Calculated properties

Formula; Space group; Theory; Remark; Result; experiment
Mo7S13; Pmma; r2SCAN+D4; -; net magnetic moment 0.00 μB per atom; -
ordered Cs0.5Li0.5Zn6Al; P-62m; r2SCAN+rVV10; -; "density 5.65 g/cm³; cohesive energy 1.90 eV/atom; states at Fermi level 0.207 per eV per atom"; -
Nb3N5; Cmcm; r²SCAN; -; bulk modulus 232 GPa; -
W3Co2SiC; Fd-3m; r²SCAN; -; formation energy -0.23 eV per atom; -
Cs2PtIn4; I4/mmm; r2SCAN+rVV10; -; net magnetic moment 0.00 μB per atom; -
Ni4In2RhRuO12; R3; r²SCAN; -; "density 6.82 g/cm³; energy above competing phases 77 meV/atom; cohesive energy 4.69 eV/atom; states at Fermi level 0.19 per eV per atom"; -
Fe4B; P-421c; r²SCAN; -; net magnetic moment 2.10 μB per atom; Fe4B (amorphous): saturation moment per atom = 1.6 μB (approximate value, per Fe atom)
Zn3Ge5Re4O6N10; R3m; DD-r2SCANH with spin-orbit coupling; -; theoretical band gap 2.49 eV; -
Ca4NiFeMo2O12; P-1; r2SCAN+U; -; formation energy -2.52 eV per atom; -
VW4Pb; I4/mmm; r²SCAN; the magnetic order is undecided; net magnetic moment 0.00 μB per atom; -
V2SiTe4; P-1; r2SCAN+rVV10; -; formation energy -0.41 eV per atom; -
ordered LiInTe0.5Se1.5; Pm; r2SCAN+rVV10; -; net magnetic moment 0.00 μB per atom; -
CuCo2InS4; I-42m; mBJ; -; theoretical excess of the least direct gap over the band gap in mBJ 0.18 eV; -
InMo3O6; P1; r²SCAN; -; net magnetic moment 0.00 μB per atom; -
Al3Si2; P4132; r²SCAN; -; formation energy 0.26 eV per atom; -
Ni2SnSb(101) surface; Pmmn; r²SCAN; on (101), nearest to Ni; barrier to splitting gaseous H2 in r2SCAN 0.21 eV; -